A neutral Li interstitial in LaOH [F-43m] (24-atom cell, from the pure elements) was studied in AM05 (remark: doubtful: it includes the strain energy of another functional's geometry), where its formation energy equals 1.36 eV.